Simulation summary

Within LDA on rescaled PBEsol geometries, a kink in the A step (close-packed, with a square microfacet) on the (111) surface of Pt [Fm-3m] (unreconstructed, from the vicinal (9 7 13) surface with kinks 6.9 Å apart and terraces 9.3 Å wide) (remark: the same calculation in r2SCAN+rVV10 missed its lab check) is found to have a formation energy per kink of 221 meV, an average distance between independent, thermally generated kinks as estimated at 25 °C of 740 nm, an average distance between independent, thermally generated kinks as estimated at 200 °C of 31 nm and an average distance between independent, thermally generated kinks as estimated at 400 °C of 6.5 nm.